DFT results

Compound & Space group & System & Method & Remark & Result \\
\hline
GaIr$_{2}$YCa & Imm2, No. 44 & (010) surface plane, film thickness 8.6 Å & HSEsol & doubtful & electronic DOS in a window of about ±0.2 eV centered on the Fermi energy 0.311 states/eV per atom \\
CrMo$_{4}$Ta$_{3}$ & P4/mmm, No. 123 & - & DFT (PBEsol) & - & electronic DOS in a window of about ±0.2 eV centered on the Fermi energy 0.541 states/eV per atom; isotropic shear modulus μ (Hill approximation) 102.2 GPa; Young's modulus (Voigt–Reuss–Hill average) 270.3 GPa; elastic constant C$_{11}$ 436.4 GPa; elastic constant C$_{12}$ 161.4 GPa; elastic constant C$_{13}$ 160.8 GPa \\